First-principles data

LaHf2Ir2 (I4/mmm)
functional: DFT (PBEsol)
density of states N(E) averaged over approximately E_F ± 0.4 eV: 0.782 states/eV per atom

Y3NiIn3Si2 (P31m), neutral Y interstitial, 27-atom cell
functional: DFT (r2SCAN)
maximum host-atom displacement: 2.913 Å